single Cu adatom at an Ag-substituted close-packed step of Cu(100), with every second edge atom replaced by Ag | transition-state theory on PBEsol with r2SCAN+rVV10's prefactor (remark: the same calculation in r2SCAN+rVV10 missed its lab check on barriers; the adatom is metastable, as it's lower once it enters or rearranges the surface; the added element's arrangement is assumed) | k_hop,down per path (T = 25 °C) 0.0019 s⁻¹ | k_hop,down per path (T = 100 °C) 2.3 s⁻¹ | k_hop,down per path (T = 250 °C) 7700 s⁻¹ | k_hop,down per path (T = 400 °C) 690000 s⁻¹